## NdGa₂ (101̄2)/Ga₂AsP (100) [zincblende (110)] interface
r²SCAN+rVV10 results
remark: this method failed a lab check: work of separation
work of separation: 1.73 J/m²

## InGaSb (6.25% In)/In₀.₀₆₂₅Ga₀.₉₃₇₅As₀.₁₂₅Sb₀.₈₇₅ heterojunction (substrate: In₀.₀₆₂₅Ga₀.₉₃₇₅Sb(001))
HSE06 + spin-orbit coupling results
electron barrier from the first layer into the second: -0.132 eV
hole barrier from the first layer into the second: 0.004 eV
theoretical first layer's gap: 0.478 eV
theoretical second layer's gap: 0.350 eV

## Ce (111)/K-terminated KMgF₃ (001)
r²SCAN+rVV10 results
remark: this method failed a lab check: a work of adhesion's change between two substrates
work of separation: 0.45 J/m²
work of adhesion (at most twice the metal's surface energy): 0.45 J/m²
contact angle: 133 degrees

## CaMg₂N₂ (0001)/cubic CdSe (110) junction
r²SCAN+rVV10 with HSE06 band edges results
valence offset (film less substrate): 0.63 eV
conduction offset (film less substrate): 2.55 eV

## Al0.8125Ga0.1875As0.875Sb0.125/GaAs on GaAs(110)
HSE06 + spin-orbit coupling results
electron barrier from the first layer into the second: -0.128 eV
hole barrier from the first layer into the second: -0.182 eV
theoretical first layer's gap: 1.614 eV
theoretical second layer's gap: 1.304 eV

## AgGaTe₂ (101)/Ag₂SiS₃ (001) junction
r²SCAN+rVV10 with HSE06 band edges results
valence offset (film less substrate): 0.60 eV
conduction offset (film less substrate): -0.85 eV

## Pbam PbZrO3(001) on I-42m Cu2HgSiTe4(001)
r²SCAN+rVV10 with HSE06 band edges results
valence offset (film less substrate): -1.16 eV
conduction offset (film less substrate): 1.68 eV

## rhombohedral MoS₂ (0001)/SiGe (110) junction
r²SCAN+rVV10 with HSE06 band edges results
valence offset (film less substrate): -0.40 eV
conduction offset (film less substrate): 0.00 eV

## F-43m ZnTe(110) on I-42d AgAlTe2(110)
r²SCAN+rVV10 results
work of separation: 0.83 J/m²
shortest distance across: 2.60 Å
interface dipole: -0.11 eV

## interfacial As_Si in the C49-TiSi₂(010)/Si(001) contact, 1.69×10¹⁴ cm⁻²
r2SCAN results
remark: an idealized interface; this method failed its lab check
electron barrier: 0.47 eV
hole barrier: 0.31 eV

## CuInSe₂ (101)/AgGaSe₂ (101) interface
r²SCAN+rVV10 results
work of separation: 1.07 J/m²
shortest distance across: 2.42 Å
interface dipole: -0.07 eV

## Pt2Si on Si(001), with segregated Sr
r2SCAN results
interface energy: 0.25 J/m²